Simulation summary

α-quartz SiO2(0001) with 9.7 × 10¹⁴ F atoms/cm², etch step (*O)2SiF2 + CH3F(g) → (*O)SiF3 + *OCH3 (CH3F breaking the Si-O back bond), 1.44 nm² cell; HSE06-D3(BJ)//r2SCAN+rVV10 with a CCSD(T) cluster correction (remark: r2SCAN+rVV10 missed its lab check on barriers); activation barrier (from the adsorbed state) 3.03 eV; transition-state energy (relative to the separated reactants) 2.85 eV; reverse barrier 2.38 eV; overall barrier (largest rise from any state to a later one) 3.03 eV
the gas-phase ion-pair formation e⁻ + InHF2 → InF2⁺ + H⁻ + e⁻; ωB97M-V//ωB97X-D3(BJ) (remark: not checked against measurements); thermochemical threshold energy at 0 K 11.17 eV
eta-AuSn4 (space group Ccce), r2SCAN structure, axes c < a < b; LAK + Boltzmann transport with a constant mean free path (remark: the same calculation in r2SCAN missed its lab check); ordinary weak-field Hall coefficient at 295 K (negative if electron-like) (field along a) 0.319 ×10⁻¹⁰ m³/C; ordinary weak-field Hall coefficient at 295 K (negative if electron-like) (field along b) -1.85 ×10⁻¹⁰ m³/C; ordinary weak-field Hall coefficient at 295 K (negative if electron-like) (field along c) -1.25 ×10⁻¹⁰ m³/C; ordinary weak-field Hall coefficient at 295 K (negative if electron-like) (averaged over directions) -0.930 ×10⁻¹⁰ m³/C
bare ruthenium(0001), reaction SiH(NMe2)3 → Si(NMe2)3* + H* (SiH(NMe2)3 = tris(dimethylamino)silane) at a full inhibitor layer of (dimethylamino)trimethylsilane (bound by SiMe3(NMe2) → SiC5H14N* + ½ H2; 1.9 per nm²), 1.57 nm² cell; rev-vdW-DF2//r2SCAN+rVV10 (remark: not checked against measurements; from a constrained structure, not a true saddle; the inhibitors move aside, over an unknown barrier; the top may be a constrained point on the way into the layer); transition-state energy (relative to the separated reactants) 0.30 eV
tetragonal perovskite barium titanate, Rh substituting for Ti (Rh(Ti)); HSE06 (remark: the perfect host is probably unstable at 0 K); distance from the Rh atom to its nearest neighbour, O (charge 0) 1.98 Å; displacement of the Rh atom from the lattice site (charge 0) 0.14 Å; distance from the Rh atom to its nearest neighbour, O (charge -1) 2.05 Å; displacement of the Rh atom from the lattice site (charge -1) 0.14 Å; distance from the Rh atom to its nearest neighbour, O (charge -2) 2.08 Å; displacement of the Rh atom from the lattice site (charge -2) 0.13 Å
Ti at the coincidence interface of Cu(111) with O-terminated α-quartz SiO2(0001), one solute atom per 0.66 nm², matched at 4:1 surface cells, rotated by 0°, SiO2 strained by 2.8% and 2.8%; PBEsol (remark: not checked against measurements; an idealized interface, with no sites tried inside the SiO2); segregation energy from a substitutional site in bulk Cu (negative if bound) (most stable site) -3.29 eV
B-doped Si3Ge (P-4m2, 2.08% of Si sites substituted, 7.5×10²⁰ cm⁻³), ordered alloy, periodic array of neutral dopants, site beside 4 Si, at the undoped r2SCAN lattice, site symmetry -42m, no spin-orbit coupling; HSE06 on r2SCAN geometries (remark: this method missed its lab check; another form is close in energy, and other methods may prefer it); theoretical change in the band gap on doping (between the host-like band edges) -0.092 eV
the gas-phase ion-pair formation e⁻ + Mg(NEt2)(OH) → Mg(NEt2)⁺ (rearranged) + OH⁻ + e⁻; r2SCAN-D4//ωB97X-D3(BJ) (remark: not checked against measurements); thermochemical threshold energy at 0 K 9.53 eV